Q: What does harmonic transition-state theory on optB88-vdW//rev-vdW-DF2 give for splitting of Ru(C2H5)F4* into RuF4* + C2H5* on the mixed aluminum/ruthenium-terminated RuAl(110) surface (remark: the same calculation in rev-vdW-DF2 missed its lab check on barriers; only an estimate, as no saddle converged)?
A: The log10 k_fwd (s⁻¹) at 200 °C is -0.7, the log10 k_fwd (s⁻¹) at 300 °C is 1.8, the log10 k_fwd (s⁻¹) at 400 °C is 3.5 and the common logarithm of the rate constant of the back reaction in s⁻¹ per site, at 300 °C and unit coverages is -0.2.

Task: estimate the r2SCAN on HSE06 geometries result for a boron substitutional on gallium paired with an aluminum substitutional on gallium in hexagonal GaN (charge +1, spin 1/2, about Cs symmetry, nucleus: Al with 4 N at 1.88 to 1.89 Å, part of the defect, 1.89 Å from the atom with the most spin).
Answer: quadrupole coupling constant C_Q(²⁷Al) 3.90 MHz and net unpaired spin inside the atomic Voronoi polyhedron -0.003 electrons

Q: What does rev-vdW-DF2 give for Sn(NMe2)4 adsorbed on bare Ni(111) (coverage 1.20 per nm², intact) (remark: the same calculation in r2SCAN+rVV10 missed its lab check)?
A: The binding energy to the surface (negative if bound) is -3.06 eV.

Q: What does r2SCAN give for Ta migration by the vacancy mechanism in Nb2N (P-31m) (on Nb's site, paired with a vacancy of Nb)?
A: The Q_Bader(Ta), lowest-energy state is 0.96 e, the magnetic moment of Ta in the lowest-energy state is 0 Bohr magnetons, the relaxation volume in the lowest-energy state is -4.3 Å^3 and the closest Ta-N contact in the lowest-energy structure is 2.12 Å.

Task: estimate the harmonic transition-state theory on rev-vdW-DF2 result for the surface reaction SiH(CH3)3_ads → Si(CH3)3_ads + H_ads on Ir(111) with 7.8 × 10¹⁴ cm⁻² of preadsorbed Si (1.03 nm² cell) (remark: this method missed its lab check on clean surfaces' barriers; may be too fast, as any rise to the separated fragments isn't counted).
Answer: log10 k_fwd (s⁻¹) at 200 °C 9.2, log10 k_fwd (s⁻¹) at 300 °C 9.6, log10 k_fwd (s⁻¹) at 400 °C 9.9 and log10 of the reaction probability per gas-surface collision at 300 °C -2.5

Task: estimate the r2SCAN-D4/SMD//B3LYP-D4 with 12 explicit outer waters result for the aqueous half-reaction [TiOF2(OH)2]²⁻ + H2O + H⁺ + e⁻ ⇌ [TiF2(OH)3(H2O)]²⁻ (remark: the method's mean absolute error on like measurements is 0.30 V).
Answer: standard reduction potential vs. SHE -1.12 V

Task: estimate the HSE06 result for an indium substitutional on aluminum in alpha-Al2O3 (R-3c) (net spin 0 μB at charge 0 and 1 μB at charge -1) (remark: one charge is never the lowest (negative U)).
Answer: ΔQ (0/-1) 2.66 amu^½ Å and ΔR_max between charge states 0 and -1 0.20 Å

Task: estimate the HSE06 ΔSCF on r2SCAN geometries result for an O atom (neighbours Ga at 1.88 Å (which has 5 O), In at 2.04 Å (5 O), In at 2.18 Å (4 O); 3.87 Å from the defect) at an O vacancy with one H 3.1 Å away (charge -1; as H on metal; the missing O was bonded to 1 In, 1 Ga and 2 Zn; the metals nearest to the vacant site are In at 1.7 Å, In at 2.1 Å, Zn at 2.2 Å, Ga at 2.7 Å and Zn at 3.2 Å) in a-In–Ga–Zn–O with cation ratio In:Ga:Zn = 1:1:2 (remark: not checked against measurements; a learned potential made the glass; metals trap two of the electrons, and in HSE06 such forms are almost never as stable as charge +1; includes a lasting rearrangement of the glass; without the cell's charged background, about 0.2 eV higher per unit of positive charge).
Answer: O 1s core-level shift (CLS) from the mean O binding energy in the pristine film -0.45 eV

Q: What does r2SCAN give for C on P's site at the P core of the 30° Shockley partial in InP (F-43m) (Burgers vector 1/6⟨112⟩, line along ⟨110⟩, glide plane (111), core structure: glide set, with its core atoms paired along the line, one defect per 16.7 Å of line)?
A: The nearest-neighbour distance of C in the bulk, charge state -1 is 2.22 Å and the net charge on the carbon atom from Löwdin population analysis, for the bulk defect with total charge -1 is -0.84 e.

Task: estimate the rev-vdW-DF2 result for an antiparallel bilayer of H-WTe2 in AbA CbC stacking (sites lettered from the bottom, anions in capitals) (remark: not checked against measurements).
Answer: E_v vs. top-surface vacuum level -4.910 eV and conduction band minimum relative to the top vacuum level -3.785 eV

Q: What does r2SCAN molecular dynamics give for one impact of a neutral 25 eV F atom on adsorbate-free buckled-dimer Si(100)-p(2×2) surface (incident along the normal, on a line that passes 1.79 Å from Si at the top and 0.84 Å from Si 1.4 Å below the top, slab at 0 K, depths below the host's highest atom, negative above it) (remark: one trajectory, not a mean)?
A: The total kinetic energy of the slab atoms after 22.6 fs is 2.89 eV, the total kinetic energy of the slab atoms after 24 fs is 5.64 eV, the total kinetic energy of the slab atoms after 62.9 fs is 10.59 eV, the total kinetic energy of the slab atoms after 183.7 fs is 7.58 eV, the total kinetic energy of the slab atoms after 401.8 fs is 7.59 eV and the total kinetic energy of the slab atoms after 560.2 fs is 7.14 eV.

Q: What does CCSD(T)//ωB97X-D3(BJ) give for the gas-phase dissociative ionization e⁻ + SbH(iPr)2 → SbH(iPr) + iPr⁺ + 2 e⁻ (remark: not checked against measurements)?
A: The 0 K thermochemical threshold energy is 9.63 eV.

Task: estimate the ωB97X-D3(BJ) result for the pre-reaction complex of the gas-phase insertion InF3 + SiF2 → In(SiF3)F2 (singlet).
Answer: r_In–F (bond cleaved in the reaction) 2.11 Å, Mayer bond order of the In–F bond broken in the reaction 0.37, indium–silicon distance for the bond that the reaction forms 3.10 Å, In-Si MBO (bond formed on reaction) 0.08, silicon–fluorine distance for the bond that the reaction forms 1.83 Å and Si-F MBO (bond formed on reaction) 0.61

Q: What does PBEsol on r2SCAN geometries give for Re on Si's site in WSi2 (I4/mmm) (remark: not checked against measurements; may not be converged with the cell's size)?
A: The solution energy of Re relative to bulk Re and bulk Si is 4.22 eV.

Task: estimate the PBEsol result for Ru replacing Al at the coincidence-site interface joining the (110) face of NiAl to the (110) face of body-centred cubic Ta (one solute atom per 0.70 nm², matched at 2:3 surface cells, rotated by 0°, Ta strained by 0.1% and 0.1%) (remark: the same calculation in r2SCAN missed its lab check; an idealized interface, with no sites tried inside the Ta; the conductor would break within itself first).
Answer: Rice-Wang change in work of separation per solute atom, solute on the NiAl fracture surface (negative if embrittling) 1.02 eV

Q: What does r2SCAN give for a substitutional iridium atom in Cu (Fm-3m) (108-site supercell)?
A: The Ir Bader charge is -0.69 e, the shortest iridium-copper distance is 2.56 Å, the displacement of Ir from the ideal lattice site is 0.00 Å, the Ir coordination number (CN) is 12, the relaxation volume is 4.3 Å^3 and the one-third of the trace of the elastic dipole tensor is 4.3 eV.

Q: What does r2SCAN give for a freestanding [100]-oriented nanowire, 1.28 nm in diameter, of intermetallic TiAl (P4/mmm) (indices of the four-atom cell, 32 atoms per repeat, as Al16Ti16) (remark: magnetic here, unlike the bulk, perhaps spuriously)?
A: The electronic density of states at the Fermi energy, N(E_F) is 0.515 states/(eV atom).

Task: estimate the r2SCAN+rVV10 result for a wurtzite-phase Zn0.67Mg0.33O(0001) layer between two gold (111) contacts held at the same potential (8 cation planes thick, ordered alloy with zigzag chains of the rarer cation, fcc Au strained to fit the film, abrupt single-domain model) (remark: not checked against measurements; an electrode reconstructed).
Answer: out-of-plane polarization change ΔP_z from the layered hexagonal phase to the film-center structure at zero field 80.7 μC/cm², electric flux density at the center of the film 79.5 μC/cm² and out-of-plane strain at the film center relative to bulk with the same in-plane lattice parameters -0.4 %

Q: What does PBEsol on r2SCAN geometries give for the nickel silicide Ni2Si (Pnma)?
A: The heat of formation is -0.62 eV/atom.
When it is measured, the formation enthalpy is -132 kJ/mol (anti-PbCl2 type, low-temperature form, 298 K).

Q: What does LDA give for an anatase TiO2 supercell of 16 formula units with 1 In substituting for Ti and 1 Cl for O (lowest arrangement found, stress-free, space group Pm, the ideal anatase cell's axes a ≤ b, single domain at 0 K and fixed strain) (remark: the same calculation in r2SCAN+rVV10 missed its lab check; the cell is polar, so this may be a frozen ferroelectric's response)?
A: The orientationally averaged static dielectric constant is 58.0, the ε_s along a is 78.7, the static dielectric constant along b is 69.8 and the ε_c(0) is 25.4.

Q: What does r2SCAN give for a Zn atom (bonded to 4 O; 3.85 Å from the defect) at interstitial H (charge -1; as H on metal; nearest metals In at 1.8 Å, In at 2.2 Å, Zn at 2.4 Å, Ga at 3.1 Å and Ga at 3.3 Å) in amorphous InGaZnO4 (a-InGaZnO4) (remark: not checked against measurements; a learned potential made the glass; usually not the lowest form at this charge; includes a lasting rearrangement of the glass; without the cell's charged background, about 0.2 eV higher per unit of positive charge; with the core hole its sign may differ)?
A: The initial-state chemical shift of the Zn 1s binding energy from its mean in the defect-free film is 0.03 eV and the initial-state Zn 1s core-level binding energy shift relative to the same atom in the defect-free structure is -0.10 eV.

Task: estimate the r2SCAN+rVV10 result for the reaction 1/2 Br2(g) → Br(surface) on pristine CoSi2(111) slab with Si-Co-Si trilayer termination after Br adsorption at 8.2 per nm² (1.10 nm² cell) (remark: not checked against measurements).
Answer: mean energy change of the reaction on going from zero to this coverage -1.96 eV and interval-averaged reaction energy (coverage from 3.6/nm² to the current coverage) -2.01 eV

Task: estimate the PBEsol on r2SCAN geometries result for interstitial Cu in Ni3Si (Pm-3m) (remark: not checked against measurements; it pushes an atom of Ni off its site).
Answer: Cu defect formation energy (reference: elemental bulk Cu) 4.01 eV

Q: What does r2SCAN+rVV10 give for a free-standing (111) film of 6 cation layers cut from polar orthorhombic (Pca21) Hf0.5Zr0.5O2 (polar axis c, Hf and Zr in alternate planes, with 1 × (OH⁻ added on the positive face and H⁺ added on the negative face), doped with 2 Gd for Hf and 1 O vacancy per 45 Å² cell, dopants in the middle layers) (remark: not checked against measurements; the doped film is only metastable)?
A: The dopant formation energy with bixbyite Gd2O3 as source and monoclinic HfO2 as sink is 0.241 eV per Gd.

Q: What does HSE06-D3(BJ) give for the band of the O-H stretch of weakly hydrogen-bonded OH bonded to Si (one mode per cell) at the reacting site before the step O-HfBr3* + H2S → O-HfBr2(SH)* + HBr (earlier: HfBr4 binds at O-H and loses Br as HBr) on α-cristobalite SiO2(101) with 4.9 single silanols per nm² (1.6 nm² cell) (remark: such values missed their lab check in r2SCAN+rVV10)?
A: The harmonic frequency ω is 3690 1/cm.

Task: estimate the HSE06 on r2SCAN geometries result for Cd_Al substitutional defect at a 30° Shockley partial with Al core in aluminum phosphide AlP (F-43m) (Burgers vector 1/6⟨112⟩, line along ⟨110⟩, glide plane (111), core structure: glide set, with its core atoms paired along the line, one defect per 15.5 Å of line) (remark: the same calculation in r2SCAN missed its lab check in Si; includes the potential of a charged line, which depends on the cell).
Answer: E_b to the dislocation, attraction positive, E_F − E_VBM = 55% of E_g, q = +1 at the core and -1 in the bulk 1.25 eV, binding energy to the dislocation in charge state +1 (positive = attractive) 3.48 eV and binding energy to the dislocation in charge state -1 (positive = attractive) 0.17 eV

Task: estimate the r2SCAN ΔSCF on r2SCAN+rVV10 geometries result for a Cl atom (bonded to Si, and to Ti of the surface; one of 2 alike) of intact adsorbed SiMe2Cl2 on bare TiN(100) (coverage 0.86 per nm²) (remark: not checked against measurements; partly dissociated, with a bond stretched by over 18%; at best metastable, as a reacted form is lower).
Answer: core-level Cl 2p3/2 binding-energy shift (relative to Cl bonded to Si in gaseous SiMe2Cl2, after adding the adsorbate-free surface's work function) -3.79 eV, initial-state part of the Cl 2p3/2 shift (relative to Cl bonded to Si in gaseous SiMe2Cl2, after adding the adsorbate-free surface's work function) -1.41 eV and final-state (screening) part of the Cl 2p3/2 shift (relative to Cl bonded to Si in gaseous SiMe2Cl2, after adding the adsorbate-free surface's work function) -2.38 eV

Task: estimate the r2SCAN on r2SCAN+rVV10 geometries result for the reaction Y-O + HCl → Y-Cl + H-O of one molecule with one Y-O bond in amorphous Y2O3 (at one 2.16 Å bond picked as typical, with the attacked Y bonded to 5 O, and the leaving O to 4 Y at angles of 103°, 116° and 137° to the bond) (remark: the same calculation in r2SCAN+rVV10 missed its lab check on reaction energies; a learned potential made the glass; other bonds change too; the search is unsure in glasses with a metal; the molecule falls apart with no barrier; the attacked bond doesn't fully break; includes a lasting rearrangement of the glass).
Answer: ΔE_rxn (vs. free molecule + empty glass, negative = favourable) -0.02 eV

Task: estimate the HSE06 on r2SCAN+rVV10 geometries result for monolayer Pb2SeTe in the SnS structure, Pb and Se on top, Pb and Te at the bottom (relaxed from a polar start) (remark: not checked against measurements).
Answer: calculated band gap 1.52 eV

Task: estimate the r2SCAN result for a regular Si-Ge bond near the interface of SiO2 on Ge(001) (0.2 Å into the amorphous SiO2 from interface 2, total charge +1, reaction: Si-H-Ge → Si-Ge + H on a nearby anion) (remark: one path at one site in one model; an end point may not be fully relaxed; more than one step, with one saddle converged; not checked against measurements).
Answer: activation barrier in the forward direction 1.08 eV

Task: estimate the harmonic transition-state theory on rev-vdW-DF2 result for the reaction CH3CHCH2* → CH2CHCH2* + H* on Al/Co-terminated CoAl(110) precovered with 6.6 AlCl per nm² (0.91 nm² cell) (remark: this method missed its lab check on clean surfaces' barriers; the layer rearranges into a higher form than its reference, and a lower one may exist).
Answer: log10 k_fwd (s⁻¹) at 200 °C -1.1, log10 k_fwd (s⁻¹) at 300 °C 1.4, log10 k_fwd (s⁻¹) at 400 °C 3.1 and common logarithm of the reaction probability per surface collision from the gas phase at 300 °C, layer blocking not included -12.8

Q: What does PBEsol on HSE06 geometries give for an oxygen-site vacancy paired with a niobium substitutional on hafnium in monoclinic HfO2 (P21/c) (charge -1, spin 1, on the O site with 4 Hf at a mean 2.20 Å, about C1 symmetry, nucleus: O with 3 Hf at 2.04 to 2.13 Å, 3.52 Å from the atom with the most spin)?
A: The a_iso(¹⁷O) is -3.22 MHz, the ¹⁷O anisotropic HFCC A_aniso (A∥ = A_iso + 2A_aniso) is -1.66 MHz and the net unpaired spin inside the atomic Voronoi polyhedron is 0.036 electrons.